{"formula": "anatase (titanium dioxide)", "case": "N–Al complex (NO–AlTi), charge +4, C1 symmetry, atom: the defect's Al, with 5 O as neighbours", "xc": "r2SCAN", "remark": "the structure may be metastable in r2SCAN", "highest local vibrational mode (LVM) frequency with only this atom allowed to move [1/cm]": 570, "middle principal Einstein frequency of the atom with the rest of the lattice held fixed [1/cm]": 473, "Einstein wavenumber along the softest principal axis (all other atoms fixed) [1/cm]": 434}
{"formula": "zinc oxide", "case": "Li–Cu complex (Li_i–Cu_Zn), charge 0, Cs symmetry, atom: the defect's Li, with 4 O, 1 Cu and 3 Zn as neighbours", "xc": "r2SCAN", "highest local vibrational mode (LVM) frequency with only this atom allowed to move [1/cm]": 587, "middle principal Einstein frequency of the atom with the rest of the lattice held fixed [1/cm]": 556, "Einstein wavenumber along the softest principal axis (all other atoms fixed) [1/cm]": 376}